Simulation summary

Q: What does DFT (r2SCAN) give for CuO (P4/mbm)?
A: The density is 6.51 g/cm³ and the DOS at the Fermi level is 0.054 per eV per atom.
Experimentally, CuO (monoclinic, C2/c) has a density of 6.4 g/cm³ (298 K).

Task: estimate the DFT (r2SCAN) result for V2GaSn (F-43m).
Answer: volume per atom 17 Å³/atom

Q: What does DFT (r2SCAN) give for the (010) surface of Ga2O3 (#70)?
A: The surface energy is 0.9 J/m².

Task: estimate the DFT (r2SCAN) result for Zr5Ga2Sb2 (#64).
Answer: volume per atom 22 Å³/atom